Calculated properties

monoclinic ZrO2 (space group P21/c), Cl on O's site next to interstitial H, charge -1, spin 1/2, on the O site with 3 Zr at a mean 2.09 Å, about C1 symmetry, nucleus: Zr with 7 O at 2.05 to 2.34 Å and 1 Cl at 3.28 Å, 4.02 Å from the atom with the most spin by hybrid DFT (HSE06) (remark: hardly checked against measurements for such a metal; the orbital term is left out, and may be large; the isotropic part lacks core polarization) => Zr-91 spin-dipolar hyperfine constant A$_{dip}$ (A∥ = A$_{iso}$ + 2A_dip) 0.90 MHz